With rev-vdW-DF2, we obtain for Mo(cyclo[CCHCHCHCH])Cp adsorbed on Mo/N-terminated β-Mo2N(001) a largest Mo-C bond length inside the adsorbate of 2.42 Å.